DFT results

Task: estimate the hybrid DFT (HSE06) result for sinoite (disilicon dinitride oxide).
Answer: calculated band gap 6.45 eV

Task: estimate the DFT-PBE result for ordered BaSe0.75S0.25 (Pm-3m, #221).
Answer: bulk modulus 37 GPa

Task: estimate the DFT (r2SCAN) result for B3Ir2 (C2/m, #12).
Answer: lattice constant a 10.44 Å, lattice constant b 3.165 Å, lattice constant c 6.142 Å, density 13.65 g/cm³, mean distance to the nearest neighbour 2.010 Å and β of the conventional cell 90.33 °

Task: estimate the PET-OMAD-S (machine-learned potential) result for ordered Y5Ge1.5Si1.5 (P-62m, #189) (-2.25% uniaxial strain along [0001]).
Answer: volume 23.7 Å³/atom